DFT results

compound, case, theory, remark, result
fluorinated monoclinic HfO₂(1̄11) surface (18.3 F/nm²), "N atom (bonded to 2 C and Hf; one of 3 alike) of intact adsorbed Hf(NEtMe)4, θ = 0.76 nm⁻²", PBEsol ΔSCF on r²SCAN+rVV10 geometries, "not checked against measurements; the surface is metastable, as it has a lower form; a bond of the surface opens", EB(N 1s) − EB(N 1s of N bonded to 2 C and one Hf in gaseous TEMAH) 0.91 eV
α-cristobalite SiO2(101) with 4.9 single silanols per nm², "band of the rock of CH3 bonded to N (the highest in wavenumber of 3 such; 3 modes per cell) at the reacting site after the step Zr-O-H* + Hf(NMe2)4 → Zr-O-Hf(NMe2)3* + HNMe2 (earlier: ZrCl4 binds at O-H and loses Cl as HCl, then H2O replaces the grafted group's Cl with OH, releasing HCl (three times)), 1.6 nm² cell", r²SCAN+rVV10, not checked against measurements; the product may have lower forms, out-of-plane IR intensity per cell 35 km/mol
the reaction Rh(EtCp)(cod)* → Rh(cyclo[C(CHCH3)CHCHCHCH])(cod)* + H* on Rh(211) precovered with 7.3 CO per nm², "1.78 nm² cell, cod: 1,5-cyclooctadiene", r²SCAN+rVV10//rev-vdW-DF2, "the same calculation in rev-vdW-DF2 missed its lab check on clean surfaces' barriers; the barrier may be too high, as the path starts above the reactants' lowest state; the slab's lower magnetic state isn't used", "activation energy from the adsorbed reactant 1.08 eV; apparent activation barrier, referenced to the gas-phase reactant -1.66 eV; TS energy shift, covered minus clean surface, gas-referenced 1.77 eV"
surface step N₂H₄* + F* → NH₂NH* + HF* on an Ru(0001) slab carrying 11.8 preadsorbed F atoms per nm², cell cross-section 1.02 nm^2, rev-vdW-DF2, this method missed its lab check on clean surfaces' barriers; an adsorbed state may be short-lived, reverse Ea relative to isolated adsorbed products 1.14 eV
CH₃CH₂CCH(a) → CH₃CH₂CC(a) + H(a) on CoSi₂(110)-Co/Si, -, r²SCAN+rVV10//rev-vdW-DF2, not checked against measurements, "surface reaction energy ΔE, each adsorbate in its own cell 0.89 eV"